DFT results

| Crystal | Symmetry | Case | Method | Remark | Result | observed |
|---|---|---|---|---|---|---|
| VTiHf2O8 | No. 8 | - | MACE-MPA-0+D3(BJ) (machine-learned potential) | without LO-TO splitting | ω_max(Γ) 875 cm⁻¹ | - |
| BaCoNiF6 | Cc | - | PBE+U | - | V/N 15.8 Å^3/atom | - |
| TiHfZrSr3O9 | No. 38 | biaxially strained by +0.75% in the (100) plane | PET-OMAD-S (machine-learned potential) | - | V/N 13.4 Å^3/atom | - |
| ZrSSe | No. 160 | - | PBE+D3(BJ) | - | density of states within about 0.2 eV of the Fermi energy 0.153 states/eV per atom; average band velocity magnitude at EF 1.796 10⁵ m/s | - |
| Ru3Pt | Pmm2 | - | r2SCAN | - | density of states within about 0.2 eV of the Fermi energy 1.038 states/eV per atom; average band velocity magnitude at EF 4.040 10⁵ m/s | - |
| ordered Al0.25Ga0.75P | No. 215 | biaxially strained by -2.4% in the (001) plane | PBE | - | V/N 20.6 Å^3/atom | - |
| Cd2AsBr | No. 166 | at the lattice parameters of Cd2AsI | PBE | - | mean nearest-neighbour distance 2.937 Å; mean distance between the bromine site and the 6 closest atoms 3.277 Å | - |
| Al3Nb2Sc2 | No. 191 | - | PET-MAD-S 1.6 (machine-learned potential) | - | compression modulus 104 GPa | - |
| barium orthotitanate | No. 139 | - | HSE06 | - | calculated min. direct gap 3.425 eV | - |
| PbSiH8 | No. 38 | - | PBEsol | - | V/N 9.2 Å^3/atom | - |
| hexagonal tungsten disilicide | No. 180 | biaxially strained by +1% in the (11-20) plane | PET-MAD-S 1.6 (machine-learned potential) | - | lowest zone-center optical phonon frequency (negative if imaginary) 147.9 cm⁻¹ | - |
| L12 MnPd3 | - | - | PBEsol | - | density of states within about 0.2 eV of the Fermi energy 0.946 states/eV per atom; spin polarization near EF -14.40 %; maximum local spin moment 4.108 μ_B | MnPd3 (phase not stated): ordered moment = 4 μB (for Mn, neutron diffraction) |